With r²SCAN molecular dynamics, we obtain for one impact of a neutral 25 eV Ar atom on (111) face of silicon with one chlorine atom bonded to each outermost atom (incident along the normal, on a line that passes 1.72 Å from Cl 2.1 Å above the top and 1.72 Å from Si at the top, slab at 0 K, depths below the host's highest atom, negative above it) (remark: one trajectory, not a mean) a distance of the incident particle from the nearest target atom 40.6 fs into the simulation of 2.28 angstrom, a distance of the incident particle from the nearest target atom 49.3 fs into the simulation of 1.74 angstrom, a distance of the incident particle from the nearest target atom 53.8 fs into the simulation of 1.68 angstrom, a distance of the incident particle from the nearest target atom 77.1 fs into the simulation of 2.55 angstrom, a distance of the incident particle from the nearest target atom 120.6 fs into the simulation of 2.96 angstrom and a distance of the incident particle from the nearest target atom 174.6 fs into the simulation of 3.43 angstrom.
Calculations on one impact of a neutral 50 eV Kr atom on bare monoclinic HfO2(-111) (incident along the normal, aimed at a point 0.1 Å from the highest Hf atom, on a line that passes 1.69 Å from O at the top and 0.10 Å from Hf 0.9 Å below the top, slab at 0 K, depths below the host's highest atom, negative above it) with r²SCAN molecular dynamics (remark: one trajectory, not a mean) yield a distance of the incident particle from the nearest target atom 1.2 fs into the simulation of 4.00 angstrom, a distance of the incident particle from the nearest target atom 7.3 fs into the simulation of 3.42 angstrom, a distance of the incident particle from the nearest target atom 13.3 fs into the simulation of 2.87 angstrom, a distance of the incident particle from the nearest target atom 19.4 fs into the simulation of 2.40 angstrom, a distance of the incident particle from the nearest target atom 25.7 fs into the simulation of 1.93 angstrom and a distance of the incident particle from the nearest target atom 33.2 fs into the simulation of 1.51 angstrom.